DFT results

crystal & system & method & Si-Cl Wiberg bond order (bond to the leaving group) & intrinsic atomic orbital charge on the central Si [e] & intrinsic atomic orbital charge on the leaving Cl [e] & Si-F Wiberg bond order (new bond) \\
\hline
intermediate in the aqueous cleavage of the Si-Cl bond of Si(SiH3)3-Cl (a cluster model of silicon after a halogen's etch) by HF2⁻ & 3 further explicit waters, etchant at 1 mol/L, associative path; at this point: adduct & ωB97M-V/SMD//B3LYP-D4 & 0.25 & 0.47 & -0.71 & 0.46 \\